Calculated properties

1. Ruddlesden-Popper Sr₂SnO₄ (I4/mmm): r2SCAN meta-GGA average net Bader charge per Sr atom 1.60 e, average net Bader charge per Sn atom 2.57 e, average net Bader charge per O atom -1.44 e
2. Ca6AlSb2 (P-62m): r2SCAN+rVV10 d ln μ/d ln V of the magnetic moment μ -0.08, incompressibility K 36.7 GPa
3. Sc₈Ag₂In (C2/m): r2SCAN meta-GGA calculated E_gap 0.00 eV
4. TaAsPCl13 (Cmc21): r2SCAN+rVV10 average net Bader charge per Ta atom 2.62 e, average net Bader charge per As atom 1.38 e, average net Bader charge per P atom 2.98 e, average net Bader charge per Cl atom -0.54 e
5. Ba₂CoIrGa₆ (R3̄m): r2SCAN meta-GGA wavelength of the dip in reflectivity 600 nm, R_min at the reflectivity dip 48 %
6. YGa (Pm3̄m): r2SCAN meta-GGA per-atom electron population of the occupied Y(4d) states 2.1, DOS-weighted average of E − EF over occupied Y 4d states -2.32 eV, per-atom electron population of the occupied Ga(4s) states 1.2, DOS-weighted average of E − EF over occupied Ga 4s states -6.53 eV, per-atom electron population of the occupied Ga(4p) states 2.2, DOS-weighted average of E − EF over occupied Ga 4p states -2.19 eV
7. Pr₂NCl₃ (Ibam): r2SCAN meta-GGA (remark: elastically unstable) second-order elastic constant C44 -4.3 GPa, second-order elastic constant C55 6.4 GPa, second-order elastic constant C66 33.9 GPa
8. ordered Ta₂Ga₀.₅Al₀.₅B (P6̄m2): r2SCAN meta-GGA worst-axis resistivity scaling figure of merit ρ0 × λ 24.3 ×10⁻¹⁶ Ω m²
9. SrMgAl₃ (I4̄m2): r2SCAN meta-GGA second-order elastic constant C11 93.0 GPa, second-order elastic constant C12 29.9 GPa, second-order elastic constant C13 25.7 GPa, second-order elastic constant C33 115 GPa, second-order elastic constant C44 49.0 GPa, second-order elastic constant C66 38.7 GPa
10. Ba6PSe2I3 (C2/m): r2SCAN+rVV10 formation energy from the elements -1.93 eV atom⁻¹
11. Sr₃TiTa₂O₉ (C2/m): r2SCAN+U closest Ta–O contact distance 1.95 angstrom, closest Ti–O contact distance 1.99 angstrom, closest Sr–O contact distance 2.79 angstrom
12. ScRuRhAl (F4̄3m): r2SCAN meta-GGA imaginary part of the dielectric constant due to interband transitions at 0.5 eV 33, imaginary part of the dielectric constant due to interband transitions at 0.75 eV 23, imaginary part of the dielectric constant due to interband transitions at 1 eV 16, imaginary part of the dielectric constant due to interband transitions at 1.25 eV 8.7, imaginary part of the dielectric constant due to interband transitions at 1.5 eV 12, imaginary part of the dielectric constant due to interband transitions at 2 eV 16
13. Ta₂NbP (Cmcm): r2SCAN meta-GGA B0 220 GPa
14. Ca₃PtSn₃Bi₂ (P6̄2m): r2SCAN+rVV10 per-atom electron population of the occupied Pt(5d) states 9.1, DOS-weighted average of E − EF over occupied Pt 5d states -3.67 eV, per-atom electron population of the occupied Sn(5s) states 1.6, DOS-weighted average of E − EF over occupied Sn 5s states -7.16 eV, per-atom electron population of the occupied Sn(5p) states 2.9, DOS-weighted average of E − EF over occupied Sn 5p states -3.11 eV
15. C₂H₅N₃NaO₄PS (P1̄): r2SCAN+rVV10 average net Bader charge per Na atom 0.91 e, average net Bader charge per C atom 2.01 e, average net Bader charge per P atom 3.31 e, average net Bader charge per O atom -1.34 e, average net Bader charge per N atom -1.54 e, average net Bader charge per H atom 0.57 e
16. Sc₃PtCu₂ (P3̄m1): r2SCAN meta-GGA L* 69, colour parameter a* 8, color parameter b* 18, CIE 1976 a,b chroma 20
17. LaHP₂O₇·3H₂O (Aea2): r2SCAN+rVV10 EFG Vzz (La) 6.55 ×10²¹ V/m², (Vxx − Vyy)/Vzz at the La site 0.37, magnitude of the La quadrupole coupling constant 32.6 MHz, highest ν_NQR(La) 6.89 MHz
18. K₂CrBr₄ (P4/mmm): HSE06 hybrid DFT calculated Eg (direct) 4.23 eV
19. Sr₁₆Ru₁₅O₄₈ (P1̄): HSE06 hybrid DFT calculated E_gap 0.00 eV
20. Fe₁₀OF₁₉ (P1): r2SCAN+U distance to the convex hull 15 meV per atom, density 4.28 g/cm³
21. YNiP (P6₃/mmc): r2SCAN meta-GGA imaginary part of the dielectric constant due to interband transitions at 0.5 eV 27, imaginary part of the dielectric constant due to interband transitions at 0.75 eV 17, imaginary part of the dielectric constant due to interband transitions at 1 eV 16, imaginary part of the dielectric constant due to interband transitions at 1.25 eV 13, imaginary part of the dielectric constant due to interband transitions at 1.5 eV 15, imaginary part of the dielectric constant due to interband transitions at 2 eV 11
22. Ag₂TcF₈ (C2/m): r2SCAN+rVV10 formation energy from the elements -1.84 eV atom⁻¹
23. Sr₃Au₆Sn₅ (Pmmn): r2SCAN meta-GGA closest Au–Sn contact distance 2.74 angstrom, nearest-neighbour spacing d(Au–Au) 2.82 angstrom, closest Sr–Au contact distance 3.32 angstrom
24. Au₃In₂Sn (P2₁/m): r2SCAN meta-GGA DOS at EF 0.36 per eV per atom
25. BaCu₂Zn₂As₃ (Cmcm): r2SCAN meta-GGA real part of the dielectric constant at a wavelength of 633 nm 13, imaginary permittivity ε″ at 633 nm 5.1
26. SrAu2P4 (Fddd): r2SCAN meta-GGA second-order elastic constant C11 101 GPa, second-order elastic constant C12 71.1 GPa, second-order elastic constant C13 38.3 GPa, second-order elastic constant C22 76.0 GPa, second-order elastic constant C23 22.1 GPa, second-order elastic constant C33 55.5 GPa
27. Cs₂LiTiSb₂ (Ibam): r2SCAN+rVV10 shifted to the HSE06 gap calculated blueshift of the absorption onset from the bandgap 0.03 eV, direct optical absorption onset E_onset at 10 μm⁻¹ 2.10 eV, theoretical maximum power conversion efficiency of a 0.5 μm thick solar cell from direct absorption 28.3 %
28. C6H8Cl3NO (P21/c): r2SCAN+rVV10 per-atom electron population of the occupied C(2p) states 2.7, band center ε_2p − E_VBM of occupied C states -5.01 eV, per-atom electron population of the occupied H(1s) states 0.5, band center ε_1s − E_VBM of occupied H states -6.73 eV, per-atom electron population of the occupied O(2p) states 5.0, band center ε_2p − E_VBM of occupied O states -4.25 eV
29. VPdPt (Imm2): r2SCAN meta-GGA closest Pd–Pt contact distance 2.70 angstrom, closest V–Pt contact distance 2.70 angstrom
30. ScNiCuIn (F4̄3m): r2SCAN meta-GGA volume-normalised absorption cross-section of a small spherical particle in water over 400–700 nm 22 μm²/μm³, volume-normalised absorption cross-section of a small spherical particle in water over 700–1350 nm 5.9 μm²/μm³
31. Sr₂LaF₇ (P3m1): r2SCAN meta-GGA B0 88 GPa
32. OsOF₃ (Cmcm): r2SCAN+rVV10 average atomic basin volume of osmium from Bader analysis 10.4 Å^3, average atomic basin volume of oxygen from Bader analysis 11.2 Å^3, average atomic basin volume of fluorine from Bader analysis 12.1 Å^3